First-principles data

Within a thermal average over PBEsol's bands (fitted to HSE06's, with spin-orbit coupling), B2AsP [Pna2_1] is found to have an electrons' conductivity mass on HSE06's bands of 0.377 mₑ.
Within a thermal average over PBEsol's bands (fitted to HSE06's, with spin-orbit coupling), WSe2 (tungsten selenide) [P-6m2] (carriers: electrons) is found to have an electrons' conductivity mass on HSE06's bands of 0.488 mₑ.
Zn2AlSbS2 [Cmc2_1] (carriers: electrons) was studied in a thermal average over PBEsol's bands (fitted to HSE06's), where its electrons' conductivity mass on HSE06's bands equals 0.184 mₑ.
Within a thermal average over PBEsol's bands (fitted to HSE06's, with spin-orbit coupling), MgIn2SiP4 [I-42m] (carriers: electrons) is found to have an electrons' conductivity mass on HSE06's bands of 0.266 mₑ.
TlYTe2 (thallium yttrium telluride) [R-3m] (carriers: electrons) was studied in a thermal average over PBEsol's bands (fitted to HSE06's), where its electrons' conductivity mass on HSE06's bands equals 0.857 mₑ.
TlYS2 [R-3m] (carriers: both) was studied in a thermal average over PBEsol's bands (fitted to HSE06's, with spin-orbit coupling), where its electrons' conductivity mass on HSE06's bands equals 0.957 mₑ.
Within a thermal average over PBEsol's bands (fitted to HSE06's), Rb2PbO3 [Cmc21] (carriers: electrons) is found to have an electrons' conductivity mass on HSE06's bands of 0.492 mₑ.
Within a thermal average over PBEsol's bands (fitted to HSE06's, with spin-orbit coupling), SiTe2 [I-42d] (carriers: electrons) is found to have an electrons' conductivity mass on HSE06's bands of 0.608 mₑ.